We ran HSE06 hybrid DFT on an O vacancy with added N near the interface of orthorhombic HfO2(100) on amorphous SiO2 (0.3 Å into the orthorhombic HfO2 from interface 1) (remark: one site in one model; a metastable level; includes a wider rearrangement of the stack; this method missed its lab check) and found that its transition level above valence band of orthorhombic HfO2 (+2/+1) is 2.20 eV and its transition level above valence band of orthorhombic HfO2 (+1/0) is 2.03 eV.

We ran HSE06 hybrid DFT on an O-vacancy defect near the HfO2(100) (orthorhombic)/Al2O3 (amorphous) interface (0.8 Å into the orthorhombic HfO2 from interface 1, at a site bonded to 1 Al + 2 Hf) (remark: one site in one model; this method missed its lab check) and found that its transition level above valence band of orthorhombic HfO2 (+2/+1) is 4.52 eV, its transition level below conduction band of orthorhombic HfO2 (+2/+1) is 1.51 eV, its transition level above valence band of amorphous Al2O3 (+2/+1) is 4.19 eV, its transition level below conduction band of amorphous Al2O3 (+2/+1) is 1.25 eV, its transition level above valence band of orthorhombic HfO2 (+1/0) is 4.65 eV and its transition level below conduction band of orthorhombic HfO2 (+1/0) is 1.38 eV.